We ran DD-r2SCAN on a complex of Cd replacing Ga and Cd replacing Ga in wurtzite gallium mononitride (space group P6_3mc) (minimum-energy configuration at every charge state) (remark: not checked against measurements) and found that its (0/−1) level relative to the valence band maximum is 0.67 eV, its dε(0/-1)/dP, referenced to the VBM is 1 meV/GPa and its d(E_C − E_T)/dp, 0/-1 level is 36 meV/GPa.
When the reaction Se-Se + H2 → Se-H + H-Se of one molecule with one Se-Se bond in GeSe2 with an amorphous structure (averaged over 2 representative bonds) is calculated with rev-vdW-DF2 on r2SCAN+rVV10 geometries (remark: the same calculation in r2SCAN+rVV10 missed its lab check on reaction energies; a learned potential made the glass), the Δ_rE relative to the infinitely separated molecule and glass, negative if exoergic is 0.17 eV.